DFT results

Within r2SCAN meta-GGA, interstitial P in Ir3Si2 in P-3m1 (remark: with one Si atom pushed out of its site, with the framework broken) is found to have an E_b of one added P atom of -1.55 eV.
A (1 4 0) slab of orthorhombic AlFeU in Amm2 was studied in r2SCAN meta-GGA, where its workfunction equals 3.72 eV.
Within r2SCAN meta-GGA, orthorhombic In3ZrMg2 in Cmmm is found to have a volume of 21.7 Å3/atom.
rhombohedral Bi2Pb4Te7 in R-3m was studied in HSE06 with spin-orbit coupling, where its SOC-induced band gap narrowing (HSE06) equals 0.98 eV.
Within r²SCAN+U+rVV10, orthorhombic V2GdO4 in Fddd is found to have a volume of 11.4 Å3/atom.
Within r2SCAN meta-GGA, a (1 1 1) slab of cubic Ru3Ge7 in Im-3m is found to have a surface energy of 1.14 J m⁻².
Within r2SCAN meta-GGA, cubic Al2Ta3C in P4132 is found to have an enthalpy of formation of -0.53 eV/atom.
Within r2SCAN meta-GGA, MoSi2-type Al2Fe is found to have a mass per unit volume of 4.81 g cm⁻³, a formation energy ΔE_cp relative to the most competing phases of -21 meV atom⁻¹, a cohesive energy (E_coh) of 4.21 eV/atom and a density of states at the Fermi level of 0.01 per eV per atom.
monoclinic Ti3HfN in C2/m was studied in r2SCAN meta-GGA, where its mass per unit volume equals 7.08 g cm⁻³, its formation energy ΔE_cp relative to the most competing phases equals 134 meV atom⁻¹, its cohesive energy (E_coh) equals 5.80 eV/atom and its density of states at the Fermi level equals 0.93 per eV per atom.
Within TASK, alpha-aluminum oxide is found to have a TASK-calculated energy separation between the lowest direct gap and the fundamental gap of 0.00 eV.
monoclinic Cr2Cs6O7 in P21/c was studied in HSE06 hybrid DFT, where its magnetization M equals 0.00 μB per atom.
A neutral O vacancy in Ba3(AsO4)2 in R-3m was studied in r2SCAN meta-GGA, where its M_tot(with vacancy) − M_tot(pristine) equals 0.00 μB.
Rh2ZnB in Cmcm was studied in r2SCAN meta-GGA, where its enthalpy of formation equals -0.48 eV/atom.
Within r2SCAN meta-GGA, monoclinic NiTeO4 in P21/c is found to have a bulk modulus B_0 of 167 GPa.
The (101) surface of HgIn2Se4 in I-4 was studied in r²SCAN+rVV10, where its surface energy equals 0.51 J m⁻².
Within r2SCAN meta-GGA, tetragonal CdPt6Nb in P4/mmm is found to have a calculated band gap E_g of 0.00 eV.